DFT results

* Si-I, B(i), charge -1, no free-carrier scattering, 1e20 defects/cm³: r2SCAN + T-matrix and Boltzmann transport (remark: this method missed its lab check on dopants that give free carriers; rough, as its electronic state depends on the k-points) avg. phonon-defect scattering rate (ΔIFC only, f = 1 THz) 0.33 ns⁻¹, avg. phonon-defect scattering rate (ΔIFC only, f = 1.5 THz) 2.0 ns⁻¹, avg. phonon-defect scattering rate (ΔIFC only, f = 2 THz) 9.4 ns⁻¹, avg. phonon-defect scattering rate (ΔIFC only, f = 3 THz) 140 ns⁻¹, avg. phonon-defect scattering rate (ΔIFC only, f = 4 THz) 140 ns⁻¹, avg. phonon-defect scattering rate (ΔIFC only, f = 6 THz) 130 ns⁻¹
* N diffusion along the coincidence-site-lattice interface between Cu(111) and Ru(0001), matched at 13:12 surface cells, rotated by 16.1°, Ru strained by -2.7% and -2.7%: RPBE (remark: the same calculation in r2SCAN missed its lab check; an idealized interface; metastable, as the host can rebuild around the defect) diffusion activation energy along [-101], including any defect formation 1.11 eV, diffusion activation energy along [1-21], including any defect formation 1.11 eV, activation energy in the easiest direction minus the bulk value 0.25 eV, activation energy in the easiest direction minus the bulk value, plus the segregation energy -1.49 eV
* barium and tantalum co-doped tetragonal-phase ZrO2 (P42/nmc), at 3.12% and 6.25% of cation sites, respectively, stress-free, one quasi-random Zr29Ta2BaO64 cell: HSE06 on r2SCAN+rVV10 geometries (remark: the same calculation in r2SCAN+rVV10 missed its lab check) energy referenced to the polar Pca21 structure 23.5 meV per formula unit
* ScF3(100) at its sixfold site, reaction Sc* + F* + SiBr4(g) → ScBr* + SiFBr3(g) at a top Sc atom (originally bonded to 6 F), 1.62 nm² cell: rev-vdW-DF2//r2SCAN+rVV10 (remark: not checked against measurements) reaction energy of ligand uptake -0.40 eV
* clean Ir(111), band of the wag of CH2 bonded to C and Ir (mixed with the rock of CH3 bonded to C; 2 modes per cell) at the reacting site after the step ZnEt* → Zn* + Et* (earlier: ZnEt2 dissociates at its bond to Et), 1.0 nm² cell: r2SCAN+rVV10 (remark: not checked against measurements; noisy force constants; the product may have lower forms) surface-normal component of the infrared intensity per cell 4.9 km/mol
* V_O with 2 added H near the a-SiO2/a-InGaZnO4 interface, 3.1 Å into the amorphous InGaZnO4 from interface 2: HISS (remark: one site in one model; a lower structure may be missing; the passivant doesn't stay bonded at the defect; an unsure charge correction; not checked against measurements) total detachment energy of 2 H to free atoms, Fermi level at the valence band edge of amorphous InGaZnO4 11.34 eV, Eb relative to 2 free H atoms (positive if bound), EF at midgap of a-InGaZnO4 7.79 eV
* the reaction SiH3Cl* → SiH2Cl* + H* on Si-terminated tetragonal MoSi2(112) precovered with 1.8 C6H6 per nm², 1.65 nm² cell: harmonic transition-state theory on RPBE//rev-vdW-DF2 (remark: DFT didn't follow the whole path) base-10 logarithm of the reaction probability per incident gas molecule at 300 °C, if not blocked by the layer -9.0
* zinc-blende InP, In(P), charge +2, spin 1, about C3v symmetry, nucleus: P with 4 In at 2.54 to 2.59 Å, 3.99 Å from the atom with the most spin, mean of 3 alike: PBEsol on HSE06 geometries (remark: the ground state is unsure) net unpaired spin inside the atomic Voronoi polyhedron 0.045 electrons